Computed values

Ru5Zr2Si3 (R-3m, no. 166) by r²SCAN → atomic volume 14.2 Å3/atom
ScGeSe3 (Cmc21) by HSE06+D3 → ρ_calc 5.21 g/cm3, energy above the convex hull of competing phases 101 meV atom⁻¹